DFT results

Substitutional lanthanum on the tantalum site (site 2 of 2) in 4Hb-tantalum(IV) selenide (space group #194) (1 in 12) was studied in rVV10, where its lattice parameter along the a axis equals 3.593 Å, its lattice parameter c equals 25.31 Å, its average nearest-neighbor distance at the 6-coordinate dopant site equals 2.944 Å and its relative change in mean atomic volume equals 4.462 %.
Substitutional molybdenum on the gold site in A15 Nb₃Au (1 in 8) was studied in r²SCAN+rVV10, where its density of states N(E) averaged over approximately EF ± 0.4 eV equals 1.031 states/eV per atom.
Within hybrid DFT (HSE06), a (010)-oriented monoclinic RhNiCu₂ surface (space group #12) (5.1 Å film) is found to have a density of states N(E) averaged over approximately EF ± 0.2 eV of 0.284 states/eV per atom, a spin polarization near the Fermi level of -31.28 % and a maximum local spin moment of 1.348 Bohr magnetons.
monoclinic CsHgFCl₂ (space group #11) was studied in SevenNet-l3i5 (machine-learned potential), where its frequency of the lowest Γ-point optical mode (negative values denote imaginary frequencies) equals 18.62 cm-1.
Within DFT (PBEsol), substitutional manganese on the silicon site (site 2 of 3) in monoclinic ordered Ge₀.₈₁₂₅Si₀.₁₈₇₅ (space group #8) (1 in 12) (remark: doubtful) is found to have a substitution energy E_sub of 1.8 eV.
Ba3LaTa2O9 (space group P-3m1) was studied in HSE12s, where its density of states N(E) averaged over approximately EF ± 0.4 eV equals 0.192 states/eV per atom.
Sb4As2S3Se6 (space group P-1) was studied in r²SCAN+D3(BJ), where its enthalpy of formation equals -0.2 eV per atom.
The (100) surface of Na2HgSnSe4 (space group I-4) (6.7 Å film) was studied in hybrid DFT (HSE06), where its calculated lowest direct band-gap energy E_dir equals 3.060 eV.
Within DFT (r2SCAN), Ca2PtO4 (space group Pbam) is found to have a CBM effective mass of 1.02 m_0.
Within DFT (r2SCAN), substitutional germanium on the silicon site (5-fold site) in orthorhombic La₂TiRh₄Si₃ (space group #21) (1 in 9) is found to have a density of states N(E) averaged over approximately EF ± 0.4 eV of 0.653 states/eV per atom.
Within DFT (r2SCAN), a (100)-oriented tetragonal SrRhGe₃ surface (space group #107) (6.6 Å film) is found to have a γ_surf of 0.9 J/m2.
Within r²SCAN+D3(BJ), Cs4RuO4 (space group I4/m) (remark: not the ground state; doubtful) is found to have a hole effective mass mh* harmonically averaged over directions of 3.136 m_0.